First-principles data

compound; space group; theory; result; experiment
Mg₁₁Mn₇Fe₂GaRhTiGe₇O₄₀; R3m; r²SCAN+U; E_form -2.36 eV/atom; -
manganese zinc germanide Mn₃Zn₂Ge₅; Aem2; r2SCAN meta-GGA; E_form 0.15 eV/atom; -
La₂Zr₂O₇ (lanthanum zirconate); Fd3̄m; r2SCAN meta-GGA; "mass per unit volume 6.01 g/cm^3; formation energy with respect to competing phases -57 meV atom⁻¹; E_coh per atom 7.36 eV/atom"; density = 6 g/cm³ (pyrochlore, theoretical density from XRD lattice parameter, X-ray diffraction)
calcium gallium tungsten telluride CaGa₂WTe₆; P3̄1m; r2SCAN meta-GGA; net spin moment 0.00 μB/atom; -
ZnFeO(PO₄); C2/c; r²SCAN+U; volume 11.1 A^3/atom; -
CuFeO3; P63/mmc; r²SCAN+U; calculated band gap Eg 0.34 eV; -
cobalt zirconium selenide Co₂ZrSe₃; C2/m; r²SCAN+rVV10; "mass per unit volume 5.84 g/cm^3; formation energy with respect to competing phases 64 meV atom⁻¹; E_coh per atom 4.83 eV/atom; Fermi-level density of states 0.35 per eV per atom"; -
rhodium zirconium telluride RhZrTe₄; P2₁/m; r²SCAN+rVV10; "mass per unit volume 7.00 g/cm^3; formation energy with respect to competing phases 35 meV atom⁻¹; E_coh per atom 4.37 eV/atom; Fermi-level density of states 0.28 per eV per atom"; -